Calculated properties

compound, system, method, remark, result
adsorbate-free Si(001)-(2×1) strained biaxially by −3.0% in the surface plane, "neutral Bi atom on Si's site, surface supercell of 2.22 nm²", r2SCAN+rVV10, -, "average distance from the bismuth atom in the uppermost atomic layer to the host atoms bonded to it 2.70 Å; average bond length between Bi in the second atomic layer and its host neighbors 2.67 Å; mean Bi–host bond length in the third atomic layer (between the dimer rows) 2.63 Å; mean Bi–host bond length in the third atomic layer (under a dimer row) 2.72 Å; mean Bi–host bond length in the fourth atomic layer (between the dimer rows) 2.63 Å; mean nearest-neighbour Bi–host distance in the fourth atomic layer, below a dimer row 2.60 Å"
H-covered Ge(001)-2×1, "neutral Bi atom on Ge's site, 1.28 nm² cell", r2SCAN+rVV10, a structure isn't fully relaxed, average bond length between Bi in the second atomic layer and its host neighbors 2.74 Å